DFT results

Crystal & Case & Method & Bond order (Wiberg) of the In–O linkage to the departing fragment \\
\hline
third transition state in the aqueous cleavage of the In-O bond of In(OH)2(H2O)-OGa(OH)2(H2O) (a cluster model of an oxide of In, Ga, Zn or Sn, such as IGZO or ITO) by H2O2 (keeping its O-O bond) & 3 further explicit waters, etchant at 1 mol/L, a path on which the metal first binds the new group; at this point: In-O breaks & ωB97M-V/SMD//B3LYP-D4 & 0.10 \\